Calculated properties

When Nb3CaO8 in P1 is calculated with r2SCAN, the lattice constant a is 3.899 Å, the lattice constant b is 6.891 Å and the lattice constant c is 6.948 Å.
We ran r2SCAN on Ag substituting for Sr in Sr2CuO3 in Immm (1 in 10) and found that its lattice constant a is 3.519 Å, its lattice constant b is 3.891 Å, its lattice constant c is 12.53 Å, its mean distance from the doped site to its 7 nearest neighbours is 2.658 Å and its change in volume per atom is -1.129 %.